DFT results

formula & space group & functional & result \\
\hline
ScBiFe2O6 & R3 & HSE06 & calculated direct band gap 3.008 eV; largest on-site spin moment 4.136 μ_B \\
SnSi5C4Ge2 & P3m1 & PET-OMat-S (machine-learned potential) & lowest optical phonon frequency at Γ (imaginary shown as negative) 48.75 cm-1 \\